crystal	space group	case	functional	remark	result
diamond cubic Si	Fd-3m	Au on Si's site next to interstitial H, charge -1, spin 1/2, about C1 symmetry, nucleus: Si with 3 Si at 2.31 to 2.36 Å, 1 Au at 2.43 Å and 1 H at 2.55 Å, 3.91 Å from the atom with the most spin	DD-PBE0 on HSE06 geometries	-	net spin on the atom (in its Voronoi cell) 0.145 electrons
4H-SiC	-	Mn_{Si}, 4H polytype, charge 0, spin 3/2, on the hexagonal site of Si, about C3v symmetry, nucleus: Si with 4 C at 1.85 to 1.89 Å, 3.09 Å from the atom with the most spin, mean of 3 alike	HSE	may be spin-contaminated	net spin on the atom (in its Voronoi cell) 0.012 electrons; net s spin on the atom (in its PAW sphere) 0.001 electrons; net p spin on the atom (in its PAW sphere) 0.002 electrons; net d spin on the atom (in its PAW sphere) 0.003 electrons
HfO2	Pca21	vacancy of O next to a vacancy of O, charge +1, spin 1/2, on the O site with 3 Hf at a mean 2.10 Å and the O site with 4 Hf at a mean 2.18 Å, about C1 symmetry, nucleus: Hf with 6 O at 2.10 to 2.21 Å, with the most spin	DD-PBE0 on HSE06 geometries	the electron may be partly the host's own	net spin on the atom (in its Voronoi cell) 0.211 electrons
β-Si3N4	-	Ta_{i}, charge +3, spin 1, about S6 symmetry, nucleus: Si with 4 N at 1.69 to 1.78 Å, 2.86 Å from the atom with the most spin, mean of 6 alike	PBEsol on HSE06 geometries	-	net spin on the atom (in its Voronoi cell) 0.021 electrons
quartz (SiO2)	P3_221	C_{Si}-C_{Si} pair, charge +1, spin 1/2, about C1 symmetry, nucleus: Si with 4 O at 1.60 to 1.66 Å, 1.66 Å from the atom with the most spin	DD-PBE0 on HSE06 geometries	-	net spin on the atom (in its Voronoi cell) 0.000 electrons